Computed values

monoclinic titanium vanadium oxide TiVO4 (P21/c, monoclinic) (-1.5% (001) biaxial strain, out-of-plane dimension fixed) was studied in DFT-PBEsol, where its net moment equals 0.17 μB/atom.
Within r²SCAN+rVV10, orthorhombic lithium manganese chloride Li2MnCl4 (Cmmm, orthorhombic) (in the Li2CoCl4 lattice) is found to have a net moment of 0.71 μB/atom.
Within DFT-PBE, rhombohedral manganese telluride MnTe (R-3m, rhombohedral) is found to have a net moment of 0.00 μB/atom.
monoclinic sodium europium aluminum phosphide NaEu2AlP3 (C2/m, monoclinic) was studied in PBE+U, where its net moment equals 2.00 μB/atom.
Within DFT-PBEsol, orthorhombic Ru-Co compound Ru7Co (Pmmm, orthorhombic) is found to have a net moment of 0.15 μB/atom.
monoclinic hafnium vanadium oxide HfV3O8 (P2/m, monoclinic) was studied in LAK, where its net moment equals 0.25 μB/atom.
TiMoS2Te2 (P-6m2) was studied in r²SCAN+rVV10, where its net moment equals 0.04 μB/atom.
Within DFT-PBE, Ba2FeTaO6 (P4/mmm) (remark: not the ground state) is found to have a net moment of 0.41 μB/atom.